First-principles data

- dissociative electron attachment to gas-phase SbOF3 yielding O⁻ and SbF3: r2SCAN-D4//ωB97X-D3(BJ) (remark: not checked against measurements) 0 K thermochemical limit for the reaction 0.52 eV
- the gas-phase dissociative electron attachment e⁻ + SiFBr3 → SiBr3⁻ + F: ωB97M-V//ωB97X-D3(BJ) (remark: not checked against measurements) 0 K thermochemical limit for the reaction 3.22 eV
- gas-phase ion-pair formation e⁻ + Mg(OH)(OtBu) → Mg(OtBu)⁺ (rearranged) + OH⁻ + e⁻: PBE0-D3(BJ)//ωB97X-D3(BJ) (remark: not checked against measurements) 0 K thermochemical limit for the reaction 9.92 eV
- gas-phase DI process e⁻ + FeCl(CO)3 → 2e⁻ + FeCl(CO)2⁺ + CO: ωB97M-V//ωB97X-D3(BJ) (remark: not checked against measurements; far from the other functionals; a ground state's spin is unsure) 0 K thermochemical limit for the reaction 8.20 eV
- electron-impact ion-pair formation from gas-phase CHCl giving CH⁺ and Cl⁻: r2SCAN-D4//ωB97X-D3(BJ) (remark: not checked against measurements; a ground state's spin is unsure) 0 K thermochemical limit for the reaction 11.69 eV
- electron-impact ion-pair formation from gas-phase SiCl(NCO) giving Si(NCO)⁺ and Cl⁻: r2SCAN-D4//ωB97X-D3(BJ) (remark: not checked against measurements) 0 K thermochemical limit for the reaction 7.94 eV
- the gas-phase ion-pair formation e⁻ + NHBr → NH⁺ + Br⁻ + e⁻: ωB97M-V//ωB97X-D3(BJ) (remark: not checked against measurements; a ground state's spin is unsure) 0 K thermochemical limit for the reaction 12.30 eV
- gas-phase dissociative electron attachment e⁻ + Ir(MeCp)(chd) → Ir(MeCp)⁻ + chd, chd: 1,3-cyclohexadiene: B2GP-PLYP-D3(BJ)//ωB97X-D3(BJ) (remark: not checked against measurements) 0 K thermochemical limit for the reaction 4.15 eV
- electron-induced heterolysis HfCl3(OCH2CF3) → HfCl3⁺ + OCH2CF3⁻ in the gas phase: r2SCAN-D4//ωB97X-D3(BJ) (remark: not checked against measurements) 0 K thermochemical limit for the reaction 10.62 eV
- the gas-phase dissociative electron attachment e⁻ + HfF2(NH3) → HfF2⁻ + NH3: PBE0-D3(BJ)//ωB97X-D3(BJ) (remark: not checked against measurements; the spin-orbit correction may lower a closed shell slightly too much) 0 K thermochemical limit for the reaction 0.02 eV
- electron-impact ion-pair formation of Sr⁺ and S⁻ from gas-phase SrS: CCSD(T)//ωB97X-D3(BJ) (remark: not checked against measurements) 0 K thermochemical limit for the reaction 6.97 eV
- gas-phase dissociative electron attachment e⁻ + SnH3(SiMe3) → SnH3 + SiMe3⁻: B2GP-PLYP-D3(BJ)//ωB97X-D3(BJ) (remark: not checked against measurements) 0 K thermochemical limit for the reaction 2.22 eV
- the gas-phase dissociative electron attachment e⁻ + BH2Br → BHBr + H⁻: CCSD(T)//ωB97X-D3(BJ) (remark: not checked against measurements) 0 K thermochemical limit for the reaction 3.70 eV
- gas-phase dissociative electron attachment e⁻ + HtBu-amd → CH3C(NH)NC(CH3)3⁻ + tBu, parent molecule: N,N'-di-tert-butylacetamidine: r2SCAN-D4//ωB97X-D3(BJ) (remark: not checked against measurements) 0 K thermochemical limit for the reaction 0.91 eV
- gas-phase dissociative ionization e⁻ + AlH3(NEtMe2) → AlH3⁺ + NEtMe2 + 2 e⁻: CCSD(T)//ωB97X-D3(BJ) (remark: not checked against measurements) 0 K thermochemical limit for the reaction 11.84 eV
- the gas-phase dissociative ionization e⁻ + Zr(SiH3)Cl3 → Zr(SiH3)Cl2⁺ (rearranged) + Cl + 2 e⁻: B2GP-PLYP-D3(BJ)//ωB97X-D3(BJ) (remark: not checked against measurements) 0 K thermochemical limit for the reaction 12.19 eV